Gd₃Y₁₃O₂₄ in P1, Asᵢ center / r²SCAN / binding energy of a single interstitial As atom -5.11 eV / lattice volume expansion due to a single arsenic interstitial 17.8 Å^3 / change in total magnetic moment of the cell on adding one As atom -1 μ_B
MoRu₃ in P6̄m2, Asᵢ center / r²SCAN (remark: with the framework broken) / binding energy of a single interstitial As atom -3.26 eV
MgCdO2 in R-3m, interstitial As / r²SCAN / binding energy of a single interstitial As atom -6.70 eV / lattice volume expansion due to a single arsenic interstitial 34.5 Å^3 / change in total magnetic moment of the cell on adding one As atom 1 μ_B